Simulation summary

With HSE06, we obtain for Co on Y's site in cubic Y2O3 (Ia-3) (charge -2, spin 1, on the Y site with 6 O at a mean 2.28 Å, about C1 symmetry, nucleus: O with 1 Co at 2.09 Å and 3 Y at 2.22 to 2.29 Å, 2.09 Å from the atom with the most spin) a net p spin on the atom (in its PAW sphere) of 0.013 electrons.
Calculations on Ga on Al's site next to Mg on Al's site in wurtzite AlN (P63mc) (charge 0, spin 1/2, about Cs symmetry, nucleus: N with 3 Al at 1.88 to 1.89 Å and 1 Ga at 1.95 Å, 2.99 Å from the atom with the most spin) with HSE06 yield a net p spin on the atom (in its PAW sphere) of 0.047 electrons.
With HSE06, we obtain for Zr-site vanadium in monoclinic ZrO$_2$ (charge 0, spin 1/2, about C1 symmetry, nucleus: O with 1 V at 1.76 Å and 2 Zr at 2.27 to 2.28 Å, 1.76 Å from the atom with the most spin) a net p spin on the atom (in its PAW sphere) of -0.046 electrons.
Calculations on the Mg$_\text{Ga}$–N$_\text{O}$ complex in beta-Ga$_2$O$_3$ (C2/m) (charge +3, spin 1/2, on the O site with 3 Ga at a mean 1.91 Å and the Ga site with 6 O at a mean 2.00 Å, about C1 symmetry, nucleus: O with 1 N at 1.34 Å and 2 Ga at 2.03 to 2.25 Å, 1.34 Å from the atom with the most spin) with HSE06 yield a net p spin on the atom (in its PAW sphere) of 0.106 electrons.
With HSE06, we obtain for the Cu$_\text{Ge}$ defect in rutile GeO$_2$ (charge 0, spin 3/2, about Cs symmetry, nucleus: O with 3 Ge at 1.87 to 1.93 Å, 4.44 Å from the atom with the most spin, mean of 2 alike) a net p spin on the atom (in its PAW sphere) of 0.023 electrons.
With HSE06, we obtain for the Sr$_\text{Hf}$–Zr$_\text{Hf}$ complex in monoclinic HfO$_2$ (charge -1, spin 1/2, about C1 symmetry, nucleus: O with 2 Hf at 2.03 to 2.10 Å, 1 O at 2.09 Å and 1 Sr at 2.37 Å, with the most spin) a net p spin on the atom (in its PAW sphere) of 0.485 electrons.
Calculations on the Ca$_\text{Al}$–Si$_\text{Al}$ complex in sapphire (Al$_2$O$_3$) (charge +1, spin 1/2, about C1 symmetry, nucleus: O with 4 Al at 1.87 to 2.18 Å and 1 O at 2.12 Å, with the most spin) with HSE06 yield a net p spin on the atom (in its PAW sphere) of 0.425 electrons.
With HSE06, we obtain for the Os$_\text{Si}$ defect in α-quartz SiO$_2$ (P3$_2$21) (charge +2, spin 1, about C2 symmetry, nucleus: O with 1 Si at 1.74 Å and 1 Os at 1.78 Å, 1.78 Å from the atom with the most spin, mean of 2 alike) (remark: the ground state is unsure) a net p spin on the atom (in its PAW sphere) of 0.183 electrons.
With HSE06, we obtain for N on B's site in h-BN (P63/mmc) (at the measured lattice, charge +1, spin 1/2, about D3h symmetry, nucleus: N with 3 N at 1.38 Å, part of the defect and with the most spin) a net p spin on the atom (in its PAW sphere) of 0.377 electrons.
Calculations on Ti-site vanadium in anatase TiO$_2$ (charge 0, spin 1/2, about Cs symmetry, nucleus: O with 1 V at 1.87 Å and 2 Ti at 1.97 to 1.98 Å, 1.87 Å from the atom with the most spin) with HSE06 yield a net p spin on the atom (in its PAW sphere) of -0.012 electrons.